Computed values

crystal, space group, system, theory, remark, result
a-In-Ga-O (cation ratio In:Ga = 1:1), -, "O atom (bonded to 3 In and 1 Ga; 2.87 Å from the defect) at interstitial H (charge -1; as a hydroxyl; nearest metals Ga at 2.4 Å, Ga at 2.5 Å, Ga at 2.5 Å, Ga at 2.8 Å and In at 2.9 Å)", r²SCAN, "not checked against measurements; a learned potential made the glass; it may ionize in a larger cell; metals trap two of the electrons, and in HSE06 such forms are almost never as stable as charge +1; includes a lasting rearrangement of the glass; without the cell's charged background, about 0.2 eV higher per unit of positive charge; with the core hole its sign may differ", initial-state contribution to the O 1s binding energy shift from the average over O atoms in the defect-free film 0.18 eV; initial-state chemical shift of the O 1s XPS binding energy from the same atom's defect-free value -0.21 eV
a-HfO2 with a surface OH coverage of 6.7 per nm², -, "(cyclopentadienyl)tris(dimethylamido)hafnium adsorbed on a full inhibitor layer of acetylacetone (enol) (bound by Hacac + OH* → C5H7O2* + H2O; 3.3 per nm²), A = 1.19 nm², P = 10 Pa", transition-state theory on HSE06-D3(BJ)//r2SCAN+rVV10, not checked against measurements; one patch of a glass that a learned potential made; with estimated vibrations, "log10 θeq of the intact molecule at 250 °C, neglecting reactions -8.6"
"MeCHO adsorbed on amorphous Si2N2O with 1.7 NH2, 3.4 OH and 3.4 NH per nm²", -, "coverage 0.85 per nm², reacted: C2H6NO (with NH2 from the surface, on Si)", rev-vdW-DF2//r2SCAN+rVV10, "not checked against measurements; one small patch, and a learned potential made the glass; the surface is metastable, as it has a lower form; other products may be lower", "energy of reactive adsorption from the gas phase, negative for exothermic adsorption -1.18 eV"
ZrCu5, F-43m, r2SCAN structure, LAK + Boltzmann transport with a constant relaxation time, the same calculation in r2SCAN missed its lab check on Hall coefficients for a constant mean free path; the mean Hall coefficient's sign depends on the scattering that is assumed, "295 K ordinary Hall coeff. (low field, − for electrons, + for holes) -0.660 ×10⁻¹⁰ m³/C"
hydrogenated amorphous silicon carbonitride (SiCN:H) with 39% H (modelled as Si36N22C28H54), -, "reaction Si-C + H2S → Si-SH + H-C of one molecule with one Si-C bond, at one 1.89 Å bond picked for a low transition state and for a low product, with the attacked Si bonded to 1 H, 1 N and 2 C, and the leaving C to 1 H and 3 Si at angles of 90°, 110° and 146° to the bond", r2SCAN+rVV10, "the glass is a bond-switching model; rough, as the saddle's unstable mode wasn't resolved", transition-state ΔZPE with respect to the free molecule and the bare glass 0.06 eV
polar orthorhombic (Pca21) Hf0.5Zr0.5O2 with Mg on 3.12% of the cation sites and compensating vacancies on 1.56% of the O sites, -, "(111) film at -2% biaxial strain, one quasi-random Zr16Hf15MgO63 cell, uniform polarization reversal through the tetragonal structure", r²SCAN, not checked against measurements; the tetragonal structure is distorted, "activation barrier for ferroelectric switching 40.4 meV per formula unit; energy of the switched state referenced to the as-built state, dopants staying on the same sites 14.0 meV per formula unit; spontaneous polarisation along c, taken as half the switched charge 50.9 μC/cm2"
"antipolar orthorhombic (Pbca) ZrO2 with Ge on 12.5% of the cation sites, with the dopants filling adjacent cation planes in turn, normal to the polar phase's a axis", -, Zr28Ge4O64 cell at its equilibrium lattice parameters, r2SCAN+rVV10, -, effective coordination number of germanium 4.9; average length of bonds to Ge 1.875 Å; effective coordination number of zirconium 6.7; average length of bonds to Zr 2.144 Å; effective coordination number of oxygen 3.1; average length of bonds to O 2.097 Å
single O atom inserted into amorphous WSi2, -, "single cell, lowest-energy site, Si neighbors at 1.70, 1.75 and 1.91 Å, no ZPE", PBEsol on rescaled r2SCAN geometries, not checked against measurements; a learned potential made the glass, "solution energy Es per dissolved atom at the energetically preferred site, from O2 gas (spin S = 1) -2.83 eV"